C20H13NO2 (space group P21)
functional: r2SCAN+rVV10
E above hull: 219 meV atom⁻¹
cohesive energy: 5.47 eV atom⁻¹
mass density: 1.38 g cm⁻³

Ba3Cu2Cd2Sb4 (space group P-3m1), Sb-121 Mossbauer data
functional: r2SCAN+rVV10
⟨δ⟩ relative to InSb: 1.21 mm/s

Ni5SnB (space group P4/mmm)
functional: r2SCAN
interband ε2 averaged over 800–2500 nm: 45

YCo2SiP (space group I4mm)
functional: r2SCAN
EFG tensor eigenvalue Vzz for Si: 3.49 ×10²¹ V/m²
quadrupole asymmetry parameter for silicon: 0.00
EFG tensor eigenvalue Vzz for P: 3.73 ×10²¹ V/m²
quadrupole asymmetry parameter for phosphorus: 0.00

PdSe2 (space group Pa-3)
functional: r2SCAN
interband contribution to ε2 at 0.5 eV: 87
interband contribution to ε2 at 0.75 eV: 42
interband contribution to ε2 at 1 eV: 21
interband contribution to ε2 at 1.25 eV: 13
interband contribution to ε2 at 1.5 eV: 9.1
interband contribution to ε2 at 2 eV: 11

La5YSe6 (space group C2/m)
functional: r2SCAN+rVV10
average net Bader charge per La atom: 1.51 e
average net Bader charge per Y atom: 1.77 e
average net Bader charge per Se atom: -1.56 e

K2Li4UO6 (space group P-3m1)
functional: r2SCAN
EFG tensor eigenvalue Vzz for O: -1.67 ×10²¹ V/m²
quadrupole asymmetry parameter for oxygen: 0.81
size of the O NMR quadrupolar coupling CQ: 1.03 MHz
max. NQR freq. (O): 0.282 MHz

RbNbO(SO4)2 (space group Pnma)
functional: r2SCAN shifted to the HSE06 gap
long-wavelength refractive index: 1.68
electronic dielectric constant: 2.82
refractive index at a wavelength of 589 nm: 1.70
optical anisotropy Δn in the long-wavelength limit: 0.045
Δn at 589 nm: 0.044
νd: 40